Calculated properties

phenacite (beryllium silicate), (21$\bar{3}$1) surface by r2SCAN+rVV10 => surface energy 1.59 J/m2